Simulation summary

## Cu8GaSi2 (space group Immm)
DFT (r2SCAN) results
formation enthalpy: -0.05 eV atom⁻¹

## Sc8C4N (space group R-3m)
MACE-MPA-0 (machine-learned potential) results
formation enthalpy: -0.71 eV atom⁻¹